Calculated properties

GaIrRuMn (F-43m); r2SCAN meta-GGA; formation enthalpy -0.45 eV/atom